Computed values

Ga<sub>2</sub>Mo<sub>2</sub>Hf, (100) thin film, ~10 Å thick, indexed on the ordered crystal's axes, outermost Ga replaced by Sn / DFT (PBEsol) / mean NN distance 2.604 Å / thickness between the outermost atoms 9.496 Å / shortest interatomic distance between a substituted site and the remainder of the film 2.758 Å
Nb5Se4 in I4/m, (110) surface, 13.9 Å film / r2SCAN meta-GGA / mean NN distance 2.659 Å / distance between the top and bottom atomic planes of the slab 11.84 Å / min. internuclear distance 2.604 Å
Al<sub>5</sub>Ni<sub>2</sub> in C2/c, (001) surface plane, film thickness 6.6 Å / DFT (PBEsol) / mean NN distance 2.389 Å / distance between the top and bottom atomic planes of the slab 4.910 Å / min. internuclear distance 2.292 Å
GeSiC in I-4m2, (100) surface, 5.0 Å film / r2SCAN meta-GGA / mean NN distance 1.975 Å / distance between the top and bottom atomic planes of the slab 4.621 Å / min. internuclear distance 1.848 Å
RuCaO<sub>3</sub> in R-3c, (11-20) surface plane, film thickness 8.2 Å / DFT (PBEsol) / mean NN distance 2.003 Å / distance between the top and bottom atomic planes of the slab 7.474 Å / min. internuclear distance 1.857 Å
AlCu<sub>2</sub>Ca in R3m, (11-20) surface plane, film thickness 8.3 Å / r2SCAN meta-GGA / mean NN distance 2.555 Å / distance between the top and bottom atomic planes of the slab 6.534 Å / min. internuclear distance 2.406 Å
CrSi in P4/nmm, (110) surface, 10.6 Å film / r2SCAN meta-GGA / mean NN distance 2.397 Å / distance between the top and bottom atomic planes of the slab 8.744 Å / min. internuclear distance 2.351 Å
AlPt<sub>2</sub>MgCa, (100) thin film, around 10 angstroms thick, outermost aluminum swapped out for zinc / DFT (PBEsol) / mean NN distance 2.615 Å / thickness between the outermost atoms 8.516 Å / shortest interatomic distance between a substituted site and the remainder of the film 2.489 Å
HfPtSe3Te in C2/m, sheet, 2 layers / r2SCAN+D3(BJ) / mean NN distance 2.571 Å / thickness between the outermost atoms 9.629 Å / average interlayer spacing 6.436 Å
MnTa in Pm-3m, (110) surface plane, film thickness 6.4 Å / r2SCAN meta-GGA / mean NN distance 2.618 Å / distance between the top and bottom atomic planes of the slab 4.464 Å / min. internuclear distance 2.596 Å
Y<sub>3</sub>C<sub>2</sub> in R-3m, (11-20) surface plane, film thickness 7.2 Å / r2SCAN meta-GGA / mean NN distance 2.283 Å / distance between the top and bottom atomic planes of the slab 5.472 Å / min. internuclear distance 2.217 Å
Sc2Zn2Sn, (100) film, about 10 Å thick (on the ordered crystal's own axes), with Lu for the outermost Sc / DFT (PBEsol) / mean NN distance 2.674 Å / thickness between the outermost atoms 9.022 Å / shortest interatomic distance between a substituted site and the remainder of the film 2.877 Å
Al<sub>4</sub>NiSc<sub>2</sub>Ge<sub>2</sub> in I4/mmm, (001) surface plane, film thickness 9.3 Å / r2SCAN meta-GGA / mean NN distance 2.599 Å / distance between the top and bottom atomic planes of the slab 6.650 Å / min. internuclear distance 2.403 Å
TiErGe in P4/nmm, (100) surface plane, film thickness 4.0 Å / DFT (PBEsol) / mean NN distance 2.692 Å / distance between the top and bottom atomic planes of the slab 2.253 Å / min. internuclear distance 2.610 Å
Bi2STeI2 in Pm, sheet, 2 layers / HSE06+D3 / mean NN distance 2.923 Å / thickness between the outermost atoms 10.94 Å / average interlayer spacing 7.081 Å
Pt<sub>4</sub>BaB<sub>4</sub> in I4/m, (001) surface plane, film thickness 5.3 Å / r2SCAN meta-GGA / mean NN distance 2.193 Å / distance between the top and bottom atomic planes of the slab 4.144 Å / min. internuclear distance 2.039 Å